DFT-r2SCAN run on Sr2InO(OH)3 in P3m1 finished: formation enthalpy = -1.85 eV/atom
r2SCAN+rVV10 run on Mg11HgAs8 in Cc, No. 9 finished: calculated band gap = 1.36 eV
DFT-r2SCAN run on CaAl2Si2 in P-3m1, No. 164 finished: density ρ = 2.37 g/cc, energy relative to the most stable decomposition products = -69 meV per atom, cohesive energy of the solid = 4.08 eV/atom, DOS at the Fermi level = 0.09 per eV per atom
DFT-r2SCAN run on RhGa8 in I4/mcm, No. 140 finished: density ρ = 7.12 g/cc, energy relative to the most stable decomposition products = 48 meV per atom, cohesive energy of the solid = 3.29 eV/atom, DOS at the Fermi level = 0.30 per eV per atom
DFT-r2SCAN run on Ge2ON2 in Cmc21 finished: density ρ = 4.55 g/cc, energy relative to the most stable decomposition products = 4 meV per atom, cohesive energy of the solid = 4.69 eV/atom
DFT-HSE06 run on BiTa3Se6 in P63/mcm, No. 193 finished: net magnetization = 0.00 μB per atom
Boltzmann equation in r2SCAN run on Fe7Ga5Al19 in R-3, No. 148 finished: wave-like tunneling fraction of the lattice thermal conductivity at room temperature from the Boltzmann transport equation with r2SCAN = 56.70 %, highest-to-lowest directional ratio of lattice thermal conductivity κl at room temperature obtained by solving the BTE with r2SCAN force constants = 1.03, lattice thermal conductivity along the least conductive direction at room temperature (BTE, r2SCAN) = 1.05 W/(m K), average relative linewidth ⟨Γ/ω⟩ at room temperature from the r2SCAN phonon Boltzmann equation = 5.21 %, average κL (r2SCAN, 300 K) = 1.07 W/(m K)
DFT-r2SCAN run on Ba2Au3Ga5 in Ibam, No. 72 finished: plasma energy ħω_p (r2SCAN) = 3.66 eV, r2SCAN resistivity of a square wire of width 8 nm at room temperature = 60.5 μΩ-cm, phonon-limited resistivity at 77 K from the Ziman formula (r2SCAN) = 12.72 μΩ-cm, Drude mean free time of electrons at room temperature from the r2SCAN functional = 6.2 fs, temperature coefficient of the phonon-limited resistivity at room temperature in r2SCAN = 0.343 % per K, r2SCAN electrical resistivity anisotropy ratio (max/min) = 1.65